First-principles data

## methylated a-SiO₂ slab modeling SiOCH, bearing 2.8 Si-CH₃ groups and 1.4 OH groups per nm², C6H6 adsorbed, 1.45 nm² supercell
optB88-vdW//r2SCAN+rVV10 results
remark: not checked against measurements; one patch of a glass that a learned potential made; the slab may have a lower form
molecular adsorption energy (negative if bound): -0.75 eV

## interstitial H in non-crystalline In-Zn oxide of metal ratio In:Zn = 1:2, average over sites
DD-PBE0 + transition-state theory with r2SCAN prefactors results
remark: a learned potential made the glass; not checked against measurements; only 5 of 28 sites gave a value; in r2SCAN it would probably ionise first at some sites; a larger cell would probably lower r2SCAN's barrier at most sites
log10 of the lowest-barrier hop's rate per second (charge -1, from H on metal to a hydroxyl, at 100 °C): 0.0
log10 of the lowest-barrier hop's rate per second (charge -1, from H on metal to a hydroxyl, at 250 °C): 3.8
log10 of the lowest-barrier hop's rate per second (charge -1, from H on metal to a hydroxyl, at 400 °C): 5.9

## HBr adsorbed on Mo(110) precovered with 6.2 Br per nm², 1.12 nm² cell
rev-vdW-DF2 results
net Bader charge on the adsorbate: -0.03 e
work function change on adsorption: -0.10 eV
highest harmonic wavenumber of the adsorbate: 1886 cm-1

## wurtzite Al0.67Sc0.33N with B on 2.08% of the cation sites, stress-free, one quasi-random Al31Sc16BN48 cell
r2SCAN+rVV10 results
remark: this method missed its lab check
electromechanical coupling kt²: 22.1 %

## the aqueous reaction Si(CH3)3(NHSiH3) + HF → SiF(CH3)3 + SiH3(NH2), undissociated molecules at 1 mol/L in pure water, no explicit solvent
PBE0-D3(BJ)/SMD//B3LYP-D4 results
remark: checked against only a few measurements; the continuum hydrates HF too weakly
Gibbs energy of reaction at 25 °C: -78.3 kJ/mol

## surface dissociation step SiHF₃* + * → SiHF₂* + F* on Co/Si-terminated CoSi(100)
r2SCAN+rVV10//rev-vdW-DF2 results
remark: the same calculation in rev-vdW-DF2 missed its lab check; the slab's lower magnetic state isn't used
activation barrier from the adsorbed reactant: 0.56 eV
energy of the transition state relative to the gas-phase reactant: -0.87 eV

## (In, Gd)-codoped w-AlN with In on 12.5% and Gd on 12.5% of cation sites, fully relaxed Al₃₆In₆Gd₆N₄₈ supercell, one special quasi-random structure
HSE06 results
static permittivity perpendicular to c (at fixed strain): 9.30
static permittivity along c (at fixed strain): 11.33

## the gas-phase dissociative ionization e⁻ + SiH3CH2SiH2Me → SiH3CHSiH2CH3⁺ (rearranged) + H + 2 e⁻, parent molecule: 1,3-disilabutane
PBE0-D3(BJ)//ωB97X-D3(BJ) results
remark: not checked against measurements
thermochemical threshold energy at 0 K: 9.96 eV

## Pt(MeCp)Me3 adsorbed on TiN(111), with a full layer of O in the places of the next N, and H on one O in three, coverage 1.08 per nm², intact
vdW-DF2 results
remark: not checked against measurements; an idealized termination
adsorption energy (negative if bound): -0.76 eV

## dissociation of adsorbed MoOBr₄ into MoOBr₃* and Br* on Si-terminated Mo₃Si(110)
harmonic transition-state theory on r2SCAN+rVV10//rev-vdW-DF2 results
remark: the same calculation in rev-vdW-DF2 missed its lab check on barriers
log10 of the forward rate constant in s⁻¹ (200 °C): 11.4
log10 of the forward rate constant in s⁻¹ (300 °C): 11.6
log10 of the forward rate constant in s⁻¹ (400 °C): 11.7
log10 of the backward rate constant in s⁻¹ (300 °C, per site at unit coverages): 5.1
log10 of the reaction probability per collision from the gas (300 °C): 0.0

## the gas-phase dissociative electron attachment e⁻ + AlMe(Me-amd) → Al(Me-amd) + CH3⁻, Me-amd: N,N'-dimethylacetamidinato
PBE0-D3(BJ)//ωB97X-D3(BJ) results
remark: not checked against measurements
thermochemical threshold energy at 0 K: 2.21 eV

## fcc Pt, Fe on a lattice site (FePt)
PBEsol results
local moment on the solute: 3.2 μB
change in the total moment from the defect: 5.5 μB

## clean Au(111), ordered monolayer of the thiol C7H8S (R-SH → RS* + ½ H2, R = benzyl), packing density 3.43 molecules/nm², 1 per supercell
optB88-vdW on rev-vdW-DF2 geometries results
remark: not checked against measurements; without the metal adatoms that real thiolates bind; without the herringbone reconstruction
reaction energy per molecule (from the uncoated surface and the gas, negative if favourable): -1.05 eV

## MgO (Fm-3m), Au on Mg's site, charge +1, 2 unpaired electrons, no free-carrier scattering, 1e20 defects/cm³
PBEsol (partly with r2SCAN force constants) + T-matrix and Boltzmann transport results
remark: the same calculation in r2SCAN missed its lab check on dopants that give free carriers; the defect's scattering is probably a little low; leaves out scattering by the defect's spin or reorientation
lattice thermal conductivity at 300 K (with only the defect's force-constant change): 48.2 W/(m K)

## unsaturated bond on a Si atom bonded to three other Si atoms, close to the interface of SiO₂ on Si(001), model 3, 0.8 Å into the Si from interface 2, total charge -1, reaction: Si-H + H in a bond of the channel → bare Si + H2
r2SCAN results
remark: one path at one site in one model; the bonds that change differ from those named; the same calculation in HSE06 missed its lab check
energy of the transition state relative to the neutral dangling bond alone, H2 in the gas and an electron at the conduction edge of Si: 1.01 eV

## Sm-type Li, monocrystalline with (101̄0) top facet, current flow in the plane of that facet and normal to [1̄21̄0], zero surface specularity
r2SCAN + a Boltzmann size-effect model results
thin-film resistivity at 295 K (5 nm thick): 19.5 μΩ cm
thin-film resistivity at 295 K (10 nm thick): 14.3 μΩ cm
thin-film resistivity at 295 K (20 nm thick): 11.4 μΩ cm

## gaseous Mo(C2H4)(CO)⁺, sextet, cation of: carbonyl(ethylene)molybdenum
r2SCAN-D4//ωB97X-D3(BJ) results
remark: a ground state's spin is unsure
electronic energy of the quartet relative to the sextet: -0.10 eV

## gas-phase reaction Fe(Me-amd)3 + H2O → Fe(OH)(Me-amd)2 + HMe-amd, Me-amd: N,N'-dimethylacetamidinato
ωB97M(2)//PBE0-D3(BJ) results
remark: not checked against measurements; a ground state's spin is unsure
reaction enthalpy at 298 K: 14.6 kJ/mol

## V_O near an interface of HfO₂/SiO₂/Si(001), 2.2 Å into amorphous SiO₂ from interface 4, the lower (001) face of Si against SiO₂, site bonded to 2 Si
HISS results
remark: one site in one model; one charge is only metastable; a nearby site is lower; a lower state of another sort isn't counted; the same calculation in HSE06 missed its lab check
transition level above valence band of Si (+2/+1): -0.58 eV

## PtAl (P213), free-standing 0.73 nm thick (100) film, 6 atomic layers, both faces Al/Pt-terminated and cut 0.92 Å above the next Al/Pt layer
r2SCAN results
remark: not checked against measurements
excess energy over the bulk crystal (0 K): 0.379 eV/atom
excess energy per nominal surface area (0 K): 1.53 J/m²

## reaction dmap* → CH3N(CH3)CH2C(CH3)O* + H* on Ni(111), dmap: 1-dimethylamino-2-propoxide
rev-vdW-DF2 results
remark: this method missed its lab check
activation barrier from the adsorbed reactant: 0.87 eV

## 4H-CSi, substitutional P on the Si site (PSi), 4H polytype, quasicubic silicon site, +1 charge state, defect density 1 × 10²⁰ cm⁻³, without phonon-electron scattering, orientational average
PBEsol (partly with r2SCAN force constants) + T-matrix and Boltzmann transport results
remark: the same calculation in r2SCAN missed its lab check on dopants that give free carriers; the defect's scattering is probably a little low
reduction of the lattice thermal conductivity at 300 K: 4.0 %
added thermal resistivity at 300 K: 0.098 m K/kW

## aqueous cleavage of the Si-O bond of Si(OH)2-O in the ring Si(OH)2O(SiH2O)4 (a cluster model of SiO2) by HF2⁻, 3 extra explicit H2O, [etchant] = 1 M, associative pathway
ωB97M-V/C-PCM//B3LYP-D4 results
remark: this method missed its lab check
Gibbs energy of the reactant complex relative to the separated reactants (25 °C): 2.3 kJ/mol
Gibbs energy of the first transition state relative to the separated reactants (Si-F forms, 25 °C): 36.8 kJ/mol
Gibbs energy of the first intermediate relative to the separated reactants (adduct, 25 °C): 16.7 kJ/mol
Gibbs energy of the second transition state relative to the separated reactants (2 H transfers, 25 °C): 49.1 kJ/mol
Gibbs energy of the second intermediate relative to the separated reactants (adduct, 25 °C): 32.3 kJ/mol
Gibbs energy of the third transition state relative to the separated reactants (Si-O breaks, 25 °C): 36.9 kJ/mol

## pristine (001) facet of m-HfO₂, O atom (bonded to C, and to Hf of the surface; accepting an H bond from O) of intact adsorbed acetylacetone (enol), coverage 0.95 × 10¹⁴ cm⁻²
r2SCAN ΔSCF on r2SCAN+rVV10 geometries results
remark: not checked against measurements; the surface is metastable, as it has a lower form; at best metastable, as a reacted form is lower; a bond of the surface opens
core-level O 1s binding-energy shift (relative to O bonded to C in gaseous Hacac): 0.20 eV
initial-state part of the O 1s shift (relative to O bonded to C in gaseous Hacac): 1.52 eV
final-state (screening) part of the O 1s shift (relative to O bonded to C in gaseous Hacac): -1.32 eV

## the gas-phase dissociative ionization e⁻ + SbMe2(SMe) → SbMe(SMe) + CH3⁺ + 2 e⁻
B2GP-PLYP-D3(BJ)//ωB97X-D3(BJ) results
remark: not checked against measurements
thermochemical threshold energy at 0 K: 12.11 eV

## tetragonal Al₂Cu (I4/mcm), H-N interstitial pair, θ phase, 96-atom host supercell
r2SCAN results
remark: not checked against measurements
binding energy (of the most stable configuration found, positive if they attract): 0.134 eV

## the gas-phase dissociation SiH2Br⁻ → SiHBr + H⁻
ωB97M-V//ωB97X-D3(BJ) results
remark: not checked against measurements
dissociation energy at 0 K: 3.68 eV

## HfO₂ (amorphous) contacted on both sides by Ti₃AlC(001), Al atom (bonded to 7 Ti at 2.73 to 2.89 Å and 2 Hf at 2.76 to 3.02 Å; in the electrode's outer plane) in a stack
PBEsol ΔSCF on r2SCAN geometries results
remark: atoms' shifts narrowly missed their lab check; one small model of the interface; the stack's own moments are left out; the frozen core made Al's shifts 12% off in test molecules
core-level Al 2p binding-energy shift (relative to the mean line inside the electrode): -0.47 eV
initial-state part of the Al 2p shift (relative to the mean line inside the electrode): -0.42 eV
final-state (screening) part of the Al 2p shift (relative to the mean line inside the electrode): -0.05 eV

## one H substituting for O in amorphous In-Ga-Zn oxide (In:Ga:Zn = 4:2:3), mean over 3 sites with 1 In + 1 Ga + 1 Zn around the site, Fermi level at the conduction band minimum, against ½O2 and ½H2
HSE06 results
remark: a learned potential made the glass; not checked against measurements
formation energy (charge +1): 3.17 eV

## neutral Os atom interacting with a neutral Pb atom in vacuum, lowest electronic state found, positive when Pb carries the partial positive charge
scalar-relativistic r2SCAN results
dipole moment (1.6 Å apart): 0.78 D
dipole moment (1.8 Å apart): 1.06 D
dipole moment (2 Å apart): -0.24 D
dipole moment (2.2 Å apart): 0.00 D
dipole moment (2.4 Å apart): 0.29 D

## amorphous In-Ga-Zn oxide (In:Ga:Zn = 1:2:1), In atom (neighbours O at 2.09, 2.11, 2.18, 2.21 and 2.23 Å; nearest metal Ga at 2.88 Å; 2.44 Å from the defect) at an O vacancy (charge +1; the missing O was bonded to 3 In and 1 Ga; nearest metals In at 2.4 Å, In at 2.4 Å, In at 2.6 Å, Ga at 2.9 Å and Zn at 3.1 Å)
LAK on r2SCAN geometries results
remark: not checked against measurements; a learned potential made the glass; it may ionize in a larger cell; the isotropic part lacks core polarization; this form is never the stable one in HSE06
isotropic ¹¹⁵In hyperfine coupling: 508 MHz
principal ¹¹⁵In hyperfine value (smallest in size): 499 MHz
principal ¹¹⁵In hyperfine value (middle in size): 500 MHz
principal ¹¹⁵In hyperfine value (largest in size): 524 MHz

## N3≡Ga• dangling bond near the SiO₂/Al₀.₂₅Ga₀.₇₅N polar-face interfaces, 0.6 Å into the Al0.25Ga0.75N from interface 1, the metal face, (0001), of Al0.25Ga0.75N against SiO2, total charge 0, reaction: Ga• + H2O → Ga-OH + H
HSE06 results
remark: one path at one site in one model; the released atom ends up bonded, not free; an end point may not be fully relaxed; may include a change elsewhere in the stack; more than one step, with one saddle converged; not checked against measurements
energy of the transition state relative to the neutral dangling bond alone and H2O in the gas: 0.51 eV